- Pd at a Σ = 13 (431)[-111] symmetric tilt GB in body-centred cubic Mo, Γ = 1/1.01 atoms/nm²: r2SCAN meta-GGA (remark: not checked against measurements) free surface segregation energy E_seg (bulk Mo substitutional reference, as-cleaved solute site, exothermic negative) -1.69 eV
- interfacial Nb in the Mo(110)/two-layer graphene coincidence supercell, one solute per 1.12 nm² of interface, 16:22 surface-cell match, rotation angle 6.2°, graphene under -0.1% and -2.6% in-plane strain: r2SCAN+rVV10 (remark: not checked against measurements; an idealized interface, with no sites tried inside the graphene) free-surface segregation energy from a substitutional site in bulk Mo (negative if bound) (solute on the graphene fracture surface) 5.92 eV